Calculated properties

| Crystal | Case | Functional | Calculated lowest direct band-gap energy E_dir [eV] | experiment |
|---|---|---|---|---|
| aluminium nitride (AlN) | (10-10) surface, t_film = 10.8 Å | HSE06@PBE | 4.036 | bulk AlN (wurtzite, P63mc): band gap = 6.2 eV (298 K) |
| (100)-oriented anatase titanium(IV) oxide surface | t_film = 5.7 Å | HSEsol | 4.094 | bulk TiO2 (anatase, I41/amd): smallest direct gap = 3.5 eV |